Simulation summary

r²SCAN+rVV10 predicts that ZnSe (Fm3̄m) has a magnetic moment of 0.0 μB/atom. r2SCAN meta-GGA gives FeMoP (Pnma) (remark: the magnetic order is undecided) a magnetic moment of 0.0 μB/atom. DFT (PBE) predicts that Al₄SrBa (F4̄3m) has a density of 3.73 g/cm³, an energy above competing phases of 28 meV/atom, a cohesive energy of 3.10 eV/atom and a states at Fermi level of 0.54 per eV per atom. r2SCAN meta-GGA predicts that LiSCN (Pnma) has a formation energy of -0.4 eV/atom. r²SCAN, from the optical spectrum gives Cu₃Sb (Fm3̄m) a plasma energy of the free electrons of 4.77 eV. r2SCAN meta-GGA gives Th₂SiAs (P4/mmm) a density of 8.56 g/cm³, an energy above competing phases of -10 meV/atom, a cohesive energy of 6.05 eV/atom and a states at Fermi level of 0.43 per eV per atom. r2SCAN meta-GGA predicts that Rb2Sr2W3O12 (R-3m) has a volume of 14 Å³/atom. r2SCAN meta-GGA predicts that Al₂CaC₂ (P3̄m1) has a density of 3.02 g/cm³ and a cohesive energy of 5.26 eV/atom. In experiments on CuSCN (phase not stated), the density is 2843 kg/m³ (298 K). r2SCAN meta-GGA predicts that 3R β-CuSCN (R3m) has a density of 2.98 g/cm³, an energy above competing phases of 286 meV/atom and a cohesive energy of 4.68 eV/atom. r²SCAN+rVV10 gives KF₃ (P4/mbm) a density of 2.63 g/cm³, an energy above competing phases of 24 meV/atom and a cohesive energy of 2.49 eV/atom. anisotropic Eliashberg theory in r²SCAN gives Ti₂Mg₃B₁₀ (P6/mmm) a superconducting temperature by anisotropic Eliashberg theory in r2SCAN of 41.8 K. r²SCAN+rVV10 predicts that Be₂Cs₃I₇ (P6₃) has a magnetic moment of 0.0 μB/atom.